Calculated properties

When the formation of AlH* and hfac* from AlH(hfac)* on the Cu(111) substrate (hfac: hexafluoroacetylacetonate) is calculated with RPBE//rev-vdW-DF2 (remark: a much lower path may exist), the energy barrier for the surface reaction from the adsorbed initial state is 3.44 eV. We ran r²SCAN+rVV10 on 2L Al2Te3 (α-In2Se3 type, fourfold sides outward, AbBcA BaCcB) (stacking order: bottom → top, anions: uppercase) (remark: not checked against measurements) and found that its interlayer spacing d (between the facing atomic planes) is 3.521 angstrom, its potential step ΔV (upper minus lower vacuum) is 41.7 mV, its rigid-layer shear (C) mode frequency is 11.4 cm^-1, its interlayer breathing mode frequency in the rigid-layer approximation is 20.3 cm^-1, its average electrostatic potential at the top-layer atoms relative to the bottom-layer atoms is 37.4 mV and its net electron gain of the top layer from the bottom layer is -0.76 ×10¹² cm⁻². We ran PBEsol on HSE06 geometries on interstitial H (charge +1; 5.2 Å into the GaN from the interface at the N face (000-1) of GaN; nearest its centre are H at 0.0 Å, N at 1.0 Å and Ga at 1.9 Å) in a stack of slab of GaN with Si3N4-covered polar faces (remark: atoms' shifts narrowly missed their lab check; one small model of the interface) and found that its initial-state N 1s XPS shift produced by the defect at a single atomic site 1.0 Å from its center is 0.75 eV, its initial-state Ga 2p XPS shift produced by the defect at a single atomic site 1.9 Å from its center is 1.28 eV, its defect-induced Ga 2p XPS binding energy shift in the initial-state approximation, averaged over 2 atoms located 2.3 Å from the center of the defect is 0.39 eV, its initial-state N 1s XPS shift produced by the defect at a single atomic site 2.5 Å from its center is 0.70 eV, its initial-state Ga 2p XPS shift produced by the defect at a single atomic site 2.5 Å from its center is 0.42 eV and its initial-state N 1s XPS shift produced by the defect at a single atomic site 2.6 Å from its center is 0.66 eV. When Os on Ti's site in rutile TiO2 (space group P42/mnm) (net spin 3 μB at charge +1 and 2 μB at charge 0) is calculated with DFT (r2SCAN) (remark: depends on the cell's size; the host also self-traps holes; such barriers missed their lab check, and real ones can be far lower), the classical hole trapping barrier from configuration-coordinate potential energy curves, defect charge 0 before capture is 0.21 eV. We ran r²SCAN+rVV10 on a C atom (bonded to 3 H and N; one of 4 alike) of intact adsorbed W(NtBu)2(NMe2)2 on amorphous Al2O3 surface with OH at an areal density of 7.2 nm⁻² (adsorption density 0.45 nm⁻²) (remark: one small patch, and a learned potential made the glass; the surface is metastable, as it has a lower form; at best metastable, as a reacted form is lower) and found that its min. C-H bond distance is 1.09 angstrom, its longest C-H bond distance is 1.10 angstrom, its bond distance R(C–N) is 1.46 angstrom and its vertical distance above the highest heavy atom of the adsorbate-free surface is 0.3 angstrom. When the reaction GeH3SiH3(g) → GeH2SiH3* + H* (dissociative adsorption) at facing atoms of two dimer rows (bare Si and bare Si) on clean Si(001)-2×1 (2.36 nm² cell) is calculated with HSE06-D3(BJ)//r²SCAN+rVV10 (remark: not checked against measurements), the E(pre-reaction complex) − E(surface) − E(gas-phase reactant) is -0.91 eV. We ran hybrid DFT (HSE06) on Sr on Hf's site next to a vacancy of O in HfZrO4 (space group Pc) (polar orthorhombic phase, Hf and Zr in alternate (001) planes, charge +1, spin 1/2, on the O site with 2 Hf and 1 Zr at a mean 2.11 Å, about C1 symmetry, nucleus: Hf with 8 O at 2.05 to 2.83 Å, 2.83 Å from the atom with the most spin) (remark: this charge is never the stable one) and found that its atomic spin population (Voronoi partitioning) is -0.008 electrons, its p-orbital spin population in the atom's PAW sphere is -0.001 electrons and its N_d↑ − N_d↓ in the atom's PAW sphere is -0.007 electrons. We ran r²SCAN+rVV10 with HSE06 band edges + a hydrogenic model with r²SCAN's band mass on Se on As's site in Al2SbAs (space group P-4m2) (an ordered alloy, in the growth that favours it most, with chemical potentials relative to the elements of -1.65 eV for Se and -1.22 eV for As) (remark: not checked against measurements) and found that its formation energy (charge 0, Fermi level at VBM) is 0.80 eV.